First-principles data

1. Y<sub>2</sub>Fe<sub>3</sub>Al (R-3m, No. 166), neutral Fe on the Al site, 24 atoms per supercell, pure elements as reference: HSE06 (remark: doubtful: it includes the strain energy of another functional's geometry) defect formation energy 0.78 eV
2. CrZnSF<sub>5</sub> (P1, No. 1), neutral Cr on the Zn site (3-fold site), 32 atoms per supercell, pure elements as reference: HSE06 defect formation energy -0.85 eV
3. Y<sub>3</sub>Pt<sub>2</sub>Zn<sub>9</sub> (C2/m, No. 12), neutral Pt on the Zn site (5-fold site), 28 atoms per supercell, pure elements as reference: MACE-MPA-0 (machine-learned potential) defect formation energy -1.15 eV
4. La<sub>3</sub>RhAl<sub>3</sub>Ge<sub>2</sub> (P31m, No. 157), neutral Al on the La site, 27 atoms per supercell, pure elements as reference: PBEsol defect formation energy 1.94 eV
5. In<sub>5</sub>GaAs<sub>6</sub> (P3m1, No. 156), neutral missing In atom (site 1 of 5), 36 atoms per supercell, pure elements as reference: r²SCAN+D3(BJ)-ATM (remark: doubtful) defect formation energy 3.71 eV
6. EuAgP (P6<sub>3</sub>/mmc, No. 194), neutral missing P atom, 24 atoms per supercell, pure elements as reference: SevenNet-0 (machine-learned potential) defect formation energy 2.44 eV
7. HfAs (R3m, No. 160), neutral missing Hf atom (site 1 of 2), 28-atom supercell, Hf-rich conditions: HSE06 (remark: doubtful: it includes the strain energy of another functional's geometry) defect formation energy 2.64 eV
8. Al<sub>6</sub>As<sub>5</sub>Sb (C222, No. 21), neutral missing As atom (site 2 of 3), 24 atoms per supercell, pure elements as reference: PBEsol defect formation energy 3.62 eV